Simulation summary

- Sc6Cu5Au (Cmmm): r²SCAN imaginary part of the interband dielectric function at 0.5 eV 86, imaginary part of the interband dielectric function at 0.75 eV 33, imaginary part of the interband dielectric function at 1 eV 13, imaginary part of the interband dielectric function at 1.25 eV 8.0, imaginary part of the interband dielectric function at 1.5 eV 6.9, imaginary part of the interband dielectric function at 2 eV 6.6
- Re₃Nd₂Si₅ (P4/mnc, no. 128): r²SCAN imaginary part of the interband dielectric function at 3 eV 12, imaginary part of the interband dielectric function at 5 eV 13
- ordered RhSb₀.₅As₀.₅ (P2₁/m, no. 11): r²SCAN imaginary part of the interband dielectric function at 0.5 eV 46, imaginary part of the interband dielectric function at 0.75 eV 32, imaginary part of the interband dielectric function at 1 eV 21, imaginary part of the interband dielectric function at 1.25 eV 20, imaginary part of the interband dielectric function at 1.5 eV 21, imaginary part of the interband dielectric function at 2 eV 21
- Al₇Ag₂YCa₂ (R3̄m, no. 166): r²SCAN imaginary part of the interband dielectric function at 0.5 eV 78, imaginary part of the interband dielectric function at 0.75 eV 40, imaginary part of the interband dielectric function at 1 eV 27, imaginary part of the interband dielectric function at 1.25 eV 25, imaginary part of the interband dielectric function at 1.5 eV 24, imaginary part of the interband dielectric function at 2 eV 23